Computed values

AgInSe$_2$ (AISe) (space group Pmn2$_1$)
functional: SCAN+rVV10
remark: doubtful: it includes the strain energy of another functional's geometry
formation enthalpy: -0.38 eV per atom
measured: AgInSe2 (I-42d): formation enthalpy -241.8 kJ/mol